Calculated properties

[DFT (r2SCAN)] CaCuAl6 intermetallic in #123: Bader volume averaged over Ca sites = 14.6 Å³, Bader volume averaged over Cu sites = 27.6 Å³, Bader volume averaged over Al sites = 17.9 Å³
[DFT (r2SCAN)] Mg6PdCu intermetallic in #139: Re ε_r at 633 nm wavelength = -21, dielectric loss factor ε″ at 633 nm wavelength = 18